First-principles data

orthorhombic Ce1 Pt2 Si1 (space group Cmcm) was studied in r2SCAN, where its increase in the magnetic moments when the cell volume grows by 1% equals 1.10 %.